Q: What does PBEsol on HSE06 geometries give for a defect pair of B incorporated on the Si sublattice and vanadium incorporated on the Si sublattice in 4H-carborundum in P63mc (4H polytype, -1 charge state, spin-1/2, Si_h and Si_k sites, roughly C1 symmetry)?
A: The sum of B atomic spin populations is 0.02 electrons, the sum of C atomic spin populations is -0.01 electrons, the sum of Si atomic spin populations is 0.09 electrons and the sum of V atomic spin populations is 0.90 electrons.